First-principles data

rev-vdW-DF2 predicts that ZrMo₆O₂₀ (space group #2) has a net magnetic moment of 0.00 μB per atom.
Boltzmann equation in PET-MAD, on a structure that the potential relaxed and DFT didn't gives Ba₄ZrBi₄ (space group #14) (temperature: 300) a mean lattice thermal conductivity at 300 K by the Boltzmann equation in a learned potential of 0.32 W/(m K), a lattice thermal conductivity in its best direction at 300 K by the Boltzmann equation in a learned potential of 0.36 W/(m K), a lattice thermal conductivity in its worst direction at 300 K by the Boltzmann equation in a learned potential of 0.28 W/(m K), a ratio of the best direction's lattice thermal conductivity to the worst's at 300 K by the Boltzmann equation in a learned potential of 1.28, a mean lattice thermal conductivity with one isotope of each element at 300 K by the Boltzmann equation in a learned potential of 0.32 W/(m K) and a mean width of the phonons, as a share of their frequency, at 300 K by the Boltzmann equation in a learned potential of 2.64 %.
r2SCAN predicts that CaN4 (space group P4/mbm) has a net magnetic moment of 0.00 μB per atom.
r2SCAN gives FeCoP2 (space group P21/c) a density of 6.57 g/cm³, an energy above competing phases of 17 meV/atom, a cohesive energy of 4.51 eV/atom and a states at Fermi level of 0.23 per eV per atom.
HSE06 gives AgCuO3 (space group Cc) a volume of 11.4 Å³ per atom.
r2SCAN+rVV10 predicts that a (012) slab of ThCu₅Sn (space group #62) has a surface energy of 1.79 J/m².
r2SCAN+U with the gap of HSE06, with independent particles predicts that CaCu2O4 (space group I41/a) has a film's extinction coefficient k at 365 nm of 1.20 and a film's refractive index n at 365 nm of 3.29.
r2SCAN predicts that Al₄BCP (space group #74) has a net magnetic moment of 0.00 μB per atom.
r2SCAN gives LiCa₃Ni₈O₁₆ (space group #6) a largest atomic moment of 1.25 μB, a magnetisation of 0.31 T, a size of the spin polarisation at Fermi level of 100 % and a lead of parallel spins over the best other order of 5 meV per magnetic atom.
r2SCAN predicts that a (21-30) slab of Y₂InGa₃O₉ (space group #185) has a surface energy of 1.01 J/m².
phonons alone in r2SCAN, at 300 K predicts that V₂Be₃Si (space group #166) has a mean free path of electrons at 300 K in r2SCAN of 40.5 nm.
r2SCAN+rVV10 with independent particles and HSE06's gap, at long wavelengths predicts that Zn₉Ga₄Te₁₁ (space group #6) has a long-wave birefringence by independent particles of 0.066 and a long-wave refractive index by independent particles of 3.00.
r2SCAN+rVV10 gives a (101) slab of C₆Cl₆ (space group #14) an ionization potential of 6.26 eV.
Boltzmann equation in PET-OMat, on a structure that the potential relaxed and DFT didn't gives Cd₂Ni₃TeO₈ (space group #212) (temperature: 300) a mean width of the phonons, as a share of their frequency, at 300 K by the Boltzmann equation in a learned potential of 2.20 %, a share of the lattice thermal conductivity that is tunnelling between modes at 300 K by the Boltzmann equation in a learned potential of 8.00 %, a share of the heat-carrying phonons' scattering that is by four-phonon collisions at 300 K by the Boltzmann equation in a learned potential of 5.0 % and a free path beyond which half of the heat is carried at 300 K by the Boltzmann equation in a learned potential of 89.9 nm.
r2SCAN gives Al₂WSi₂O₃N₄ (space group #156) a density of 5.32 g/cm³, an energy above competing phases of 89 meV/atom and a cohesive energy of 6.28 eV/atom.
r2SCAN predicts that the (102) surface of MoB (space group Pnma) has a work function of 4.51 eV.